Crystal  Case  Theory  Remark  Total electron-impact ionization cross section at 12 eV [Å²]  Total electron-impact ionization cross section at 15 eV [Å²]  Total electron-impact ionization cross section at 20 eV [Å²]  Total electron-impact ionization cross section at 30 eV [Å²]  Total electron-impact ionization cross section at 50 eV [Å²]  Total electron-impact ionization cross section at 70 eV [Å²]
gaseous ZnHBr  name: bromohydridozinc  binary-encounter-Bethe (BEB) theory on G0W0 levels//ωB97X-D3(BJ)  not checked against measurements  0.373  1.65  3.46  5.78  7.45  7.70
gaseous GaCl3(NCMe)  name: (acetonitrile)trichlorogallium  binary-encounter-Bethe (BEB) theory on G0W0 levels//ωB97X-D3(BJ)  not checked against measurements  0.515  2.98  7.34  13.4  18.2  19.2
gaseous YCl2(OEt)  name: dichloro(ethoxo)yttrium  binary-encounter-Bethe (BEB) theory on G0W0 levels//ωB97X-D3(BJ)  not checked against measurements  0.445  3.02  7.42  13.3  18.0  18.9